Computed values

Crystal  Symmetry  System  Theory  Remark  Result
MgO  Fm-3m  vacancy–H complex (V_O–H_i)  PBE0  the atom fills the vacancy; at or just beyond a band edge in HSE06  transition level (+1/-1) above Ev 6.92 eV; transition level (+1/-1) below Ec 0.36 eV
CuMgInTe3  Cm  Li replacing Mg (Li_Mg)  r2SCAN+rVV10 with HSE06 band edges  -  acceptor ionization energy (0/-1) 0.22 eV; acceptor level (0/-1) below Ec 1.20 eV
Sr6Al7O16F  I-42d  N on O's site, site 16e at 0.04 0.2 0.73  DD-RSH-CAM  -  donor level (+1/0) above Ev 3.10 eV; donor ionization energy (+1/0) 4.61 eV; acceptor ionization energy (0/-1) 4.79 eV; acceptor level (0/-1) below Ec 2.91 eV
CaGe2O5  Pbam  vacancy on the O sublattice (V_O), site 4f at 0 0.5 0.29  r2SCAN with HSE06 band edges  further charges may be stable  transition level (+2/0) above Ev 3.58 eV; transition level (+2/0) below Ec 1.30 eV
ordered Ga1.75Al0.25O3  P-1  vacancy on the Ga sublattice (V_Ga), site 2i at 0.09 0.09 0.7  DFT-HSE06  -  triple acceptor level (-2/-3) above Ev 1.82 eV; triple acceptor level (-2/-3) below Ec 2.56 eV
CuAlSnSe4  I-4  vacancy on the Cu sublattice (V_Cu)  DD-RSH-CAM  -  acceptor ionization energy (0/-1) 0.07 eV; acceptor level (0/-1) below Ec 1.91 eV
Sr3W2O9  C2/c  Nb replacing W (Nb_W)  r2SCAN with HSE06 band edges  further charges may be stable  acceptor ionization energy (0/-1) 0.98 eV; acceptor level (0/-1) below Ec 3.32 eV
C4H4CaO6  C2/c  vacancy on the O sublattice (V_O), site 8f at 0.1 0.46 0.8  DFT-HSE06  -  transition level (+2/0) above Ev 1.18 eV; transition level (+2/0) below Ec 5.13 eV
La2CuGaSe5  Cmc2_1  N replacing Se (N_Se), site 4a at 0 0.29 0.03  DFT-HSE06  -  acceptor ionization energy (0/-1) 0.53 eV; acceptor level (0/-1) below Ec 0.87 eV
TeSe  P1  Sb replacing Se (Sb_Se), site 1a at 0.73 0.77 0.84  DD-RSH-CAM  -  acceptor ionization energy (0/-1) 0.00 eV; acceptor level (0/-1) below Ec 0.89 eV
CuAu-ordered Ga0.5Al0.5As  -  H interstitial (H_i)  DD-RSH-CAM  -  transition level (+1/-1) above Ev 0.99 eV; transition level (+1/-1) below Ec 1.02 eV
SrIn2S4  Fddd  In on Sr's site, site 16f at 0.12 0.37 0.12  DD-RSH-CAM  -  donor level (+1/0) above Ev 1.84 eV; donor ionization energy (+1/0) 1.99 eV; acceptor ionization energy (0/-1) 2.13 eV; acceptor level (0/-1) below Ec 1.70 eV
Ca5MgTe6  C2/m  vacancy on the Te sublattice (V_Te), site 4i at 0.26 0 0.74  DFT-HSE06  further charges may be stable  double donor level (+2/+1) above Ev 1.39 eV; double donor level (+2/+1) below Ec 0.98 eV; donor level (+1/0) above Ev 1.70 eV; donor ionization energy (+1/0) 0.67 eV
Ca2SnO4  Pbam  native Ca interstitial (Ca_i)  r2SCAN with HSE06 band edges  further charges may be stable  transition level (+2/0) above Ev 3.43 eV; transition level (+2/0) below Ec 1.06 eV
CaWO4  I4_1/a  Nb replacing W (Nb_W)  DD-RSH-CAM  further charges may be stable  donor level (+1/0) above Ev 2.39 eV; donor ionization energy (+1/0) 4.95 eV; acceptor ionization energy (0/-1) 2.48 eV; acceptor level (0/-1) below Ec 4.85 eV
Y3CuGeSe7  P6_3  Ge on the Y site (Ge_Y)  r2SCAN with HSE06 band edges  further charges may be stable  acceptor ionization energy (0/-1) 0.37 eV; acceptor level (0/-1) below Ec 1.69 eV
Cu6NbVTe8  P-42m  Ti on Nb's site  DFT-HSE06  -  acceptor ionization energy (0/-1) 0.07 eV; acceptor level (0/-1) below Ec 1.29 eV
cubic antiperovskite Ca3BiN  -  native N interstitial (N_i)  r2SCAN with HSE06 band edges  -  acceptor ionization energy (0/-1) 0.57 eV; acceptor level (0/-1) below Ec 0.48 eV
CaCuSb  P6_3/mmc  H interstitial (H_i)  DFT-HSE06  -  acceptor ionization energy (0/-1) 0.00 eV; acceptor level (0/-1) below Ec 0.29 eV
LiNb3O8  Cmcm  O vacancy, site 4c at 0 0.92 0.25  r2SCAN with HSE06 band edges  further charges may be stable  double donor level (+2/+1) above Ev 3.69 eV; double donor level (+2/+1) below Ec 0.45 eV
UO3  Pm-3m  Nb replacing U (Nb_U)  DFT-HSE06  The perfect crystal gains by a distortion that a defect or a carrier set off in another calculation, so it is probably unstable at 0 K, and these numbers are for the undistorted form  double donor level (+2/+1) above Ev 1.03 eV; double donor level (+2/+1) below Ec 2.22 eV; donor level (+1/0) above Ev 1.49 eV; donor ionization energy (+1/0) 1.76 eV; acceptor ionization energy (0/-1) 2.15 eV; acceptor level (0/-1) below Ec 1.09 eV
Cu2MgSiTe3S  Cm  vacancy on the Mg sublattice (V_Mg)  r2SCAN+rVV10 with HSE06 band edges  further charges may be stable  double acceptor level (-1/-2) above Ev 0.32 eV; double acceptor level (-1/-2) below Ec 1.40 eV
forsterite (Mg2SiO4)  Pnma  H interstitial (H_i)  r2SCAN with HSE06 band edges  -  transition level (+1/-1) above Ev 4.42 eV; transition level (+1/-1) below Ec 2.28 eV
wurtz-kesterite Li2ZnSnSe4  -  N replacing Se (N_Se), site 2a at 0.12 0.18 0.5  DD-RSH-CAM  further charges may be stable  acceptor ionization energy (0/-1) 1.33 eV; acceptor level (0/-1) below Ec 1.92 eV